DFT results

We ran r2SCAN on Au2Be3 (#63) and found that its volumetric mass density is 11.65 g/cm3, its E_compound − E_competing phases is 42 meV/atom, its cohesion energy is 3.74 eV per atom and its density of states at the Fermi energy is 0.22 per eV per atom.
When Fe2Co3Al (#139) is calculated with r2SCAN, the volumetric mass density is 7.66 g/cm3, the E_compound − E_competing phases is -4 meV/atom, the cohesion energy is 4.86 eV per atom and the density of states at the Fermi energy is 0.16 per eV per atom.
We ran vdW-DF-cx on Na5Ca2LaN2 (P3m1) and found that its volumetric mass density is 2.07 g/cm3, its E_compound − E_competing phases is 38 meV/atom and its density of states at the Fermi energy is 0.35 per eV per atom.
We ran PBEsol on ZrZn3 (#221) and found that its volumetric mass density is 7.44 g/cm3, its E_compound − E_competing phases is 39 meV/atom and its density of states at the Fermi energy is 0.66 per eV per atom.
We ran r²SCAN+U on KFePtO4 (#13) and found that its volumetric mass density is 5.72 g/cm3 and its E_compound − E_competing phases is -16 meV/atom.
We ran revTPSS on Mg4IrPd (I422) and found that its volumetric mass density is 5.90 g/cm3 and its density of states at the Fermi energy is 0.37 per eV per atom.
When Hf3TaC4 (#166) is calculated with r2SCAN, the volumetric mass density is 13.11 g/cm3, the E_compound − E_competing phases is 10 meV/atom, the cohesion energy is 8.20 eV per atom and the density of states at the Fermi energy is 0.20 per eV per atom.
When Re2IrB6 (#63) is calculated with r2SCAN, the volumetric mass density is 12.77 g/cm3, the E_compound − E_competing phases is 23 meV/atom, the cohesion energy is 6.94 eV per atom and the density of states at the Fermi energy is 0.25 per eV per atom.
We ran r2SCAN on SnTa2MoTeSe2S3 (P-1) and found that its volumetric mass density is 7.02 g/cm3, its E_compound − E_competing phases is 55 meV/atom and its cohesion energy is 4.94 eV per atom.
We ran r2SCAN on Al2Ti3Si2O13 (#157) and found that its volumetric mass density is 3.49 g/cm3, its E_compound − E_competing phases is 80 meV/atom and its cohesion energy is 6.53 eV per atom.
When Sr3Nb4O8Te (#11) is calculated with PBEsol, the volumetric mass density is 6.03 g/cm3 and the E_compound − E_competing phases is 28 meV/atom.
We ran r2SCAN on BeZr6Cl12 (#148) and found that its volumetric mass density is 3.33 g/cm3, its E_compound − E_competing phases is -27 meV/atom and its cohesion energy is 4.71 eV per atom.
We ran vdW-DF3-opt2 on Li4Bi3 (#123) and found that its volumetric mass density is 6.58 g/cm3, its E_compound − E_competing phases is 21 meV/atom and its density of states at the Fermi energy is 0.21 per eV per atom.
When CaY3BiSe3 (#221) is calculated with r²SCAN+rVV10, the volumetric mass density is 5.96 g/cm3, the E_compound − E_competing phases is 55 meV/atom, the cohesion energy is 5.07 eV per atom and the density of states at the Fermi energy is 0.34 per eV per atom.
We ran r2SCAN on Sc5Ta2B12 (#71) and found that its volumetric mass density is 6.12 g/cm3, its cohesion energy is 6.70 eV per atom and its density of states at the Fermi energy is 0.256 per eV per atom.
When Cu2HgGeSeS3 (#8) is calculated with r²SCAN+rVV10, the volumetric mass density is 5.86 g/cm3, the E_compound − E_competing phases is 26 meV/atom and the cohesion energy is 3.47 eV per atom.
We ran r2SCAN on Al3B8 (P6/mmm) and found that its volumetric mass density is 2.83 g/cm3, its E_compound − E_competing phases is 59 meV/atom, its cohesion energy is 5.48 eV per atom and its density of states at the Fermi energy is 0.17 per eV per atom.
We ran PBEsol on Zr6Pt2Pb (#140) and found that its volumetric mass density is 10.07 g/cm3, its E_compound − E_competing phases is 92 meV/atom and its density of states at the Fermi energy is 1.10 per eV per atom.
We ran r2SCAN on rock-salt scandium monosulfide and found that its volumetric mass density is 3.62 g/cm3, its E_compound − E_competing phases is 16 meV/atom, its cohesion energy is 5.60 eV per atom and its density of states at the Fermi energy is 0.51 per eV per atom. As measured, ScS (Fm-3m) has a density of 3.59 g/cm³ (pycnometry).
We ran r²SCAN+rVV10 on Si3As4O12 (I-43d) and found that its volumetric mass density is 3.66 g/cm3 and its cohesion energy is 5.27 eV per atom.
We ran r2SCAN on PtVB5As2P4O26 (#3) and found that its volumetric mass density is 3.60 g/cm3, its E_compound − E_competing phases is 48 meV/atom and its cohesion energy is 5.57 eV per atom.
We ran r²SCAN+U on CdNiO3 (#148) and found that its volumetric mass density is 6.70 g/cm3 and its E_compound − E_competing phases is 79 meV/atom.
We ran r²SCAN+U on aluminium vanadate (#2) and found that its volumetric mass density is 3.33 g/cm3 and its E_compound − E_competing phases is -35 meV/atom.
When HgGe3Si4As2 (#5) is calculated with r²SCAN+rVV10, the volumetric mass density is 5.11 g/cm3, the E_compound − E_competing phases is 89 meV/atom and the cohesion energy is 3.79 eV per atom.